Simulation summary

Hf6C (P-3m1), (01-12) surface by DFT (r2SCAN) => work function 3.93 eV
orthorhombic CaAu$_{2}$ intermetallic (Imma, #74), (0 3 1) slab by DFT (r2SCAN) => work function 3.20 eV